Simulation summary

Within r2SCAN ΔSCF on HSE06 geometries, a Si atom (bonded to 4 O at 1.56 to 1.81 Å; 3.0 Å from the defect's centre; 4.8 Å into the amorphous SiO2 from the interface at the C face (000-1) of 4H-SiC) at an O vacancy (charge +2; 2.5 Å into the amorphous SiO2 from the interface at the C face (000-1) of 4H-SiC) in a stack of SiO₂/4H-SiC stack with (0001) and (000-1) interfaces (remark: atoms' shifts narrowly missed their lab check; one small model of the interface; atoms move off their sites; the frozen core made Si's shifts 12% too large in test molecules; not converged with the cell's size) is found to have a XPS binding-energy shift of Si 2p from the same atom's defect-free value of 2.06 eV.

Within HSE06 ΔSCF, a Si atom (bonded to 1 H at 1.48 Å, 2 Si at 2.32 to 2.33 Å and 1 Ge at 2.38 Å; bonded to the added H; 1.6 Å into the Si0.75Ge0.25 from the Si0.75Ge0.25/SiO2 interface at the channel's upper face) at a Si vacancy with added 2 H (charge -1; spin moment 1 μB; 2.5 Å into the Si0.75Ge0.25 from the Si0.75Ge0.25/SiO2 interface at the channel's upper face) in a stack of HfO₂/SiO₂ on strained Si₀.₇₅Ge₀.₂₅(001) lattice-matched in plane to Si (remark: atoms' shifts narrowly missed their lab check; one small model of the interface; the alloy is an ordered stand-in; the mean of any spin-split line; the frozen core made Si's shifts 12% too large in test molecules) is found to have a Si 2p binding energy shift referenced to the average in the interior of defect-free Si₀.₇₅Ge₀.₂₅ of -0.43 eV.